{"compound": "C₁₂H₄₄Cl₁₂In₂N₆O₄", "space_group": "P1̄, No. 2", "method": "r2SCAN+rVV10 shifted to the HSE06 gap", "refractive index at long wavelengths": 1.65, "electronic permittivity": 2.71, "refractive index at 589 nm": 1.67, "birefringence at long wavelengths": 0.014, "birefringence at 589 nm": 0.014, "Abbe number": 49}